[r²SCAN+rVV10] low-cristobalite SiO2(101) carrying 4.9 single silanol (≡Si–OH) sites per nm², etch step (*O)2Si(OH)2 + H2O(g) + NH3(g) → (*O)Si(OH)3 + *OH + NH3(g) (H2O breaking the Si-O back bond, with NH3 as the proton's relay; once the site has reacted with 1 H2O), 1.63 nm² cell (remark: the saddle covers only a later part of the step): change in the cell's outward dipole (at the transition state, from the surface before the step) = 0.75 e Å
[r²SCAN+rVV10] clean Si(001)-2×1, with its top layer of Ge, reaction InCH3(g) → InCH3* (adsorption of a growth species), 2.36 nm² cell: change in the cell's outward dipole (with the molecule adsorbed, from the slab before adsorption) = 0.31 e Å
[r²SCAN+rVV10] clean Si(100)-p(2×2) surface with buckled dimers, etch step ClF3(g) → ClF (near the surface, with no covalent bond to it) + 2 F (each on 1 Si) (ClF3 breaking its Cl-F bond), 1.18 nm² cell: change in the cell's outward dipole (with the products adsorbed, from the surface before the step) = -0.23 e Å
[r²SCAN+rVV10] (0001)-oriented β-Si3N4 capped with Cl and NH at respective areal densities of 6.0 and 6.0 per nm², etch step (*N)2(*NH)SiCl + HF(g) → (*N)2(*NH)SiF + HCl(g) (HF replacing Cl), 1.50 nm² cell: change in the cell's outward dipole (at the transition state, from the surface before the step) = -0.09 e Å, change in the cell's outward dipole (after the step, with any gaseous product gone, from the surface before the step) = 0.00 e Å